Simulation summary

InP (110) surface, no adsorbates, etch step *PH2 + *PH → *P + PH3(g) (PH3 forming from PH2 and a neighbouring PH; once the site has reacted with 3 HCl), 1.47 nm² cell by r2SCAN+rVV10 (remark: the reference surface relaxed to a lower form; the saddle covers only a later part of the step) → net Bader charge on the reacting H atom at the saddle point 0.09 e
hydroxylated w-ZnO(10-10) (3.0 terminal OH, 3.0 bridging OH and 3.0 H2O per nm²), reaction O-H* + MgCp2 → O-Mg(C5H5)* + CpH (first ligand exchange), 1.34 nm² cell by r2SCAN+rVV10 (remark: other bonds change too) → q_Bader of the reacting H atom at the TS 0.46 e, q_Bader of the reacting Mg atom at the TS 1.74 e
hydroxylated monoclinic HfO2(-111), with 2.3 terminal OH, 2.3 bridging OH and 2.3 H2O per nm², reaction O-H* + Ta(NMe2)5 → O-Ta(NMe2)4* + HNMe2 (first ligand exchange), 1.31 nm² cell by r2SCAN+rVV10 → q_Bader of the reacting H atom at the TS 0.60 e, q_Bader of the reacting Ta atom at the TS 2.73 e, q_Bader of the reacting N atom at the TS -1.22 e
(0001) surface of β-Si3N4 covered with NH2 (6.0 nm⁻²) and NH (6.0 nm⁻²), reaction N-H* + Al(NMe2)3 → N-Al(NMe2)2* + HNMe2 (first ligand exchange), 1.50 nm² cell by r2SCAN+rVV10 (remark: charges from the smooth valence density) → QTAIM charge on the reacting H atom at the transition state 0.46 e, QTAIM charge on the reacting Al atom at the transition state 2.41 e